First-principles data

Task: estimate the r2SCAN meta-GGA result for tI16-B2CO.
Answer: lowest Γ-point phonon frequency excluding acoustic modes (imaginary reported as negative) 338.8 cm-1, ε_∞ (isotropic average) 4.836, isotropically averaged refractive index n(λ → ∞) 2.199 and Δn (n_e − n_o) 0.009

Q: What does PET-MAD-S 1.6 (machine-learned potential) give for MgZrIrTl in F-43m?
A: The lowest Γ-point phonon frequency excluding acoustic modes (imaginary reported as negative) is 108.4 cm-1.

Q: What does vdW-DF-C09 give for Mg4LaY in F-43m (ε_biax = -4.5% in the (110) plane)?
A: The lowest Γ-point phonon frequency excluding acoustic modes (imaginary reported as negative) is 78.27 cm-1.

Q: What does r2SCAN meta-GGA give for CdHg4S3Te2 in R3m (on the lattice of MgHg4S3Te2)?
A: The lowest Γ-point phonon frequency excluding acoustic modes (imaginary reported as negative) is 15.33 cm-1.

Q: What does r2SCAN meta-GGA give for beta-PbO2 in P42/mnm (+1.2% biaxial strain in the (100) plane)?
A: The lowest Γ-point phonon frequency excluding acoustic modes (imaginary reported as negative) is 59.78 cm-1.

Task: estimate the DFT (PBEsol) result for MgIr2Sn2 in P-3m1 (ε_biax = -1.5% in the (11-20) plane).
Answer: lowest Γ-point phonon frequency excluding acoustic modes (imaginary reported as negative) 73.68 cm-1

Q: What does PET-OMat-S (machine-learned potential) give for ZrTi3N2 in Imma (P = 2 GPa)?
A: The lowest Γ-point phonon frequency excluding acoustic modes (imaginary reported as negative) is -150.2 cm-1.

Task: estimate the MACE-MPA-0 (machine-learned potential) result for TiHfGaAl in Pmmm.
Answer: lowest Γ-point phonon frequency excluding acoustic modes (imaginary reported as negative) 113.6 cm-1

Q: What does r2SCAN meta-GGA give for Ti2GaB6 in R-3m?
A: The lowest Γ-point phonon frequency excluding acoustic modes (imaginary reported as negative) is 129.8 cm-1.

Task: estimate the r2SCAN+D3(BJ) result for Ga2AlTe3 in C2/m (uniaxial strain ε = -1.2% along [010]).
Answer: lowest Γ-point phonon frequency excluding acoustic modes (imaginary reported as negative) 42.55 cm-1

Task: estimate the MACE-MPA-0 (machine-learned potential) result for RbScSnBr6 in P312.
Answer: lowest Γ-point phonon frequency excluding acoustic modes (imaginary reported as negative) 17.35 cm-1

Q: What does MACE-MPA-0 (machine-learned potential) give for Zr2As2O in C2/m?
A: The lowest Γ-point phonon frequency excluding acoustic modes (imaginary reported as negative) is 69.92 cm-1.

Task: estimate the HSE06 hybrid DFT result for In3BP3Sb in P3m1.
Answer: lowest Γ-point phonon frequency excluding acoustic modes (imaginary reported as negative) 24.31 cm-1

Task: estimate the DFT (PBEsol) result for 8H-SiC in P63mc (-1.5% uniaxial strain along [0001]).
Answer: lowest Γ-point phonon frequency excluding acoustic modes (imaginary reported as negative) 110.3 cm-1, average lattice thermal conductivity at 300 K 368.8 W m-1 K-1, κ_lat ⊥ c at 300 K 416.9 W m-1 K-1, phonon thermal conductivity along the c-axis at 300 K 272.5 W m-1 K-1 and average κ_L at 300 K (isotopically pure) 418.8 W m-1 K-1
Experimentally, unstrained SiC (6H, P63mc) has a thermal conductivity of 4.9 W/(cm K) (298 K), a thermal conductivity of 4.9 W/(cm K) (in the basal plane, 298 K) and a thermal conductivity of 273 W/(m K) (single crystal, along c, 300 K, semi-insulating).

Task: estimate the PET-OMat-S (machine-learned potential) result for Mg2La3Ga in Cmmm.
Answer: lowest Γ-point phonon frequency excluding acoustic modes (imaginary reported as negative) 34.06 cm-1

Q: What does DFT (PBEsol) give for YMoN3 in Ama2?
A: The lowest Γ-point phonon frequency excluding acoustic modes (imaginary reported as negative) is 74.50 cm-1.